First-principles data

Q: What does HSE06 on r2SCAN geometries give for an O atom (bonded to 2 Ga and 1 Zn; 2.36 Å from the defect) at an O vacancy (charge +2; the missing O was bonded to 2 Ga and 1 Zn; nearest metals Zn at 1.8 Å, Ga at 2.0 Å, Ga at 2.4 Å, Ga at 3.0 Å and Zn at 3.2 Å) in amorphous gallium-zinc oxide (1:1 Ga:Zn) (remark: such values missed their lab check; a learned potential made the glass; the sign means little, as η is near 1)?
A: The electric quadrupole coupling constant C_Q of the O-17 nucleus is 5.44 MHz.

Task: estimate the r2SCAN+rVV10 with HSE06 band edges result for a Mg-on-Ge substitution in Ge4SeS3 in P-1, triclinic (chemically ordered alloy, 2i site, 3 S neighbors, mean bond length 2.44 Å).
Answer: only stable charge state 0.00 e

Q: What does PBEsol ΔSCF on r2SCAN+rVV10 geometries give for a C atom (bonded to 2 H, N and C; one of 4 alike) of intact adsorbed SiH2(NEt2)2 on pristine Mo(110) (surface coverage 0.65 nm⁻²) (remark: not checked against measurements; at best metastable, as a reacted form is lower)?
A: The core-level C 1s binding-energy shift (relative to C bonded to 2 H, N and C in gaseous SiH2(NEt2)2, after adding the adsorbate-free surface's work function) is -0.74 eV.

Task: estimate the DD-PBE0 on HSE06 geometries result for a Ga-on-Al substitution neighboring a vacant N site in AlN (charge +2, spin 1/2, about Cs symmetry, nucleus: Al with 4 N at 1.87 to 1.91 Å, 3.02 Å from the atom with the most spin, mean of 2 alike) (remark: the sign means little, as η is near 1).
Answer: ²⁷Al C_Q 2.66 MHz